| Compound | Space group | System | Functional | Result |
|---|---|---|---|---|
| FrTl3I4 | Cmmm | - | HSE12 | computed widest gap near the Fermi level 3.453 eV; computed gap between filled and empty levels 3.453 eV |
| Ag2Ca3Ba2(110) slab | C2/m | film 8.4 angstroms in thickness | DFT-r2SCAN | work function 2.52 eV |
| Sr3SiO | Pnma | (100) surface, 14.1 Å film | r²SCAN+rVV10 | surface energy 0.76 J/m² |
| NiFeBaP2 | C2 | neutral vacant Fe site, calculated in a cell of 30 atoms | DFT-r2SCAN | density of states within about 0.4 eV of the Fermi level 0.513 states/eV per atom; spin polarisation near the Fermi level 5.30 %; net spin moment of the cell 1.418 μB; largest spin moment on one atom 2.397 μB |
| AuRbC2(110) slab | P4/mmm | film 9.5 angstroms in thickness | DFT-PBEsol | surface energy 0.13 J/m² |
| Ti2Hf3S5Se5 | Cm | isolated sheet, 1L | r²SCAN+D3(BJ) | energy of formation -1.51 eV per atom |
| AuFrCl3 | I4/mmm | Te dopant on a Cl site (site 1 of 2), 1 out of 24 | DFT-r2SCAN | computed widest gap near the Fermi level 0.532 eV; computed gap between filled and empty levels 0.000 eV |
| Ir2YP2(100) slab | P4/nmm | film 4.1 angstroms in thickness | TASK | computed band gap 0.00 eV |